First-principles data

formula	case	functional	remark	ZPL (h⁺ capture at q = -1) [eV]	relaxation energy for hole capture in charge state -1 [eV]	emission linewidth at room temperature for hole capture by the -1 charge state [eV]
bixbyite Sc2O3	Ag_{i}	r²SCAN with HSE06 band edges	a lower state may be missing; the guest may have taken a host atom's site	4.37	1.70	0.76